Calculated properties

Task: estimate the RPBE//rev-vdW-DF2 result for I atom transfer from adsorbed SiI2 to the Si-terminated CoSi2(111) surface, leaving SiI* (remark: not checked against measurements).
Answer: ΔE_rxn (species adsorbed separately) -0.51 eV

Task: estimate the GGA-PBEsol result for a 4-atom Mo cluster on α-cristobalite SiO2(101) with 4.9 NH2 per nm² (unreacted with the surface) (remark: the same calculation in r2SCAN+rVV10 missed its lab check; may include a change of the surface itself; the surface is metastable, as it has a lower form).
Answer: energy of the heaped or upright form less the flat-lying form -1.01 eV